Computed values

lithium niobate (space group R3c), LiNbO<sub>3</sub>-type phase, under pure shear stress on (0001) along [1-100] by r2SCAN meta-GGA (remark: this method missed its lab check) => τ<sub>ideal</sub> (true shear stress, first peak) 6.30 GPa, ideal-strength-to-shear-modulus ratio 0.107
the aqueous cleavage of the Ge-Ge bond of GeH(OH)2-GeH3 (a cluster model of germanium) by water, 3 further explicit waters, in pure water, direct path with no adduct by ωB97M-V/SMD//B3LYP-D4 (remark: this method missed its lab check; the change with temperature is unreliable; ωB97M-V's barriers for Ge and SiGe are far above those from measured etch rates) => overall free-energy barrier ΔG‡ (80 °C, largest climb from the reactants or any earlier minimum) 157.2 kJ/mol, decadic logarithm of the Eyring–Polanyi rate per bond in s⁻¹ at 80 °C in neat water -10.4, overall free-energy barrier ΔG‡ (160 °C, largest climb from the reactants or any earlier minimum) 171.3 kJ/mol, decadic logarithm of the Eyring–Polanyi rate per bond in s⁻¹ at 160 °C in neat water -7.7
aqueous conversion of [Al(C6H4O2)2(H2O)2]⁻ (octahedral, singlet, ligand bound by 4 phenolic O) to [Al(C6H4O2)2(H2O)]⁻ (trigonal bipyramidal, singlet, ligand bound by 4 phenolic O), balanced by liquid water; ligand, in any protonation state: catecholate by PBE0-D3(BJ)/SMD//B3LYP-D4 with no outer waters (remark: not checked against measurements) => standard ΔG at 25 °C -4.5 kJ/mol
V_O + 2 H near the a-HfO<sub>2</sub>/a-In<sub>3</sub>GaZn<sub>2</sub>O<sub>8</sub> interface, depth in a-HfO<sub>2</sub> = 0.0 Å, relative to interface 2 by HISS (remark: one site in one model; shallow levels aren't counted; the passivant doesn't stay bonded at the defect; a nearby site is lower; a lower state of another sort isn't counted; includes a wider rearrangement of the stack) => lowest-formation-energy charge state with the Fermi level at the valence band edge of amorphous In<sub>3</sub>GaZn<sub>2</sub>O<sub>8</sub> 4 e, most stable charge state when E<sub>F</sub> lies at the CBM of a-In<sub>3</sub>GaZn<sub>2</sub>O<sub>8</sub> 2 e
monoclinic ZrO2 (space group P21/c), La on Zr's site, charge +1, spin 1, about C1 symmetry by HSE06 hybrid DFT (remark: a lower, rearranged state exists) => combined contribution of all lanthanum atoms to the net spin magnetisation 0.04 electrons, combined contribution of all oxygen atoms to the net spin magnetisation 2.04 electrons, combined contribution of all zirconium atoms to the net spin magnetisation -0.07 electrons
α-quartz silica, Ag substituting for Si, charge 0, spin 1/2, about C2 symmetry, nucleus: Si with 4 O at 1.61 to 1.62 Å, 4.13 Å from the atom with the most spin, mean of 2 alike by HSE06 hybrid DFT (remark: HSE06, which gave the structure, may spread the hole too far; the isotropic part lacks core polarization) => ²⁹Si A-tensor principal component of least magnitude -0.92 MHz, ²⁹Si hyperfine parameter A<sub>2</sub> (principal values ordered by magnitude) -0.94 MHz, ²⁹Si A-tensor eigenvalue of greatest magnitude -2.15 MHz
BI<sub>3</sub> on Mo(110) by optB88-vdW//rev-vdW-DF2 (remark: the same calculation in rev-vdW-DF2 missed its lab check on binding energies; some starts fell apart, so it may be short-lived) => adsorption Gibbs free energy ΔG<sub>ads</sub>(T, p) at T = 200 °C and p = 10 Pa, harmonic approximation -0.20 eV, adsorption Gibbs free energy ΔG<sub>ads</sub>(T, p) at T = 300 °C and p = 10 Pa, harmonic approximation 0.06 eV, adsorption Gibbs free energy ΔG<sub>ads</sub>(T, p) at T = 400 °C and p = 10 Pa, harmonic approximation 0.31 eV
m-hafnia, Zr substituting for Hf, net charge 0 e by r2SCAN meta-GGA (remark: such values missed their lab check) => ΔE<sub>B</sub>(O 1s) w.r.t. perfect bulk (initial-state approx., 1 atom, 2.0 Å from defect center) 0.04 eV, ΔE<sub>B</sub>(O 1s) w.r.t. perfect bulk (initial-state approx., 1 atom, 2.1 Å from defect center) 0.04 eV, ΔE<sub>B</sub>(O 1s) relative to the perfect crystal (initial state, mean of 3 atoms 2.2 Å from the defect centre) 0.02 eV, ΔE<sub>B</sub>(O 1s) relative to the perfect crystal (initial state, mean of 2 atoms 2.3 Å from the defect centre) 0.01 eV, ΔE<sub>B</sub>(O 1s) w.r.t. perfect bulk (initial-state approx., 1 atom, 3.6 Å from defect center) 0.00 eV, ΔE<sub>B</sub>(O 1s) relative to the perfect crystal (initial state, mean of 2 atoms 5.4 Å from the defect centre) 0.01 eV
6-fold site of α-AlF<sub>3</sub>(01-12), ligand transfer F* + TiCl4 → Cl* + TiFCl3, which hands Cl to a top Al atom (originally bonded to 6 F), 1.92 nm² surface cell by transition-state theory on ωB97M-V//r²SCAN+rVV10 (remark: r2SCAN+rVV10 missed its lab check on barriers; a higher saddle may lie on the way; a lower path may exist; the products lie above the transition state) => log10(rate/s⁻¹) per free site, from the gas at 1 Torr and 350 °C 1.9, log10 of the surface reaction rate constant in s⁻¹ at 150 °C, from the adsorbed state -2.3, log10 of the surface reaction rate constant in s⁻¹ at 250 °C, from the adsorbed state 0.8, log10 of the surface reaction rate constant in s⁻¹ at 350 °C, from the adsorbed state 2.9
reaction CH<sub>2</sub>CHCO* + O* → CHCHCO* + OH* on the Ru(0001) surface by harmonic transition-state theory on RPBE//rev-vdW-DF2 => log10 of the forward rate constant in s⁻¹ at 200 °C, per site at unit coverages -1.3, log10 of the forward rate constant in s⁻¹ at 300 °C, per site at unit coverages 1.3, log10 of the forward rate constant in s⁻¹ at 400 °C, per site at unit coverages 3.1, log10 of the reverse rate constant in s⁻¹ at 300 °C, per site at unit coverages 3.9
in-layer O interstitial defect in free-standing ML 2H-MoS<sub>2</sub> by HSE06 hybrid DFT (remark: the same atoms are lower as another defect; such sites, shapes and spins missed their lab check) => total spin magnetisation (q = -1) 1 μB, separation between the O atom and its closest neighbour, Mo, for q = -1 1.94 Å, Bader charge on O (q = -1) -1.11 e
the Σ31 (51-60) twin boundary in WC-type TaN by GGA-PBEsol (remark: not checked against measurements; a lower structure may exist) => W<sub>sep</sub> 3.92 J/m^2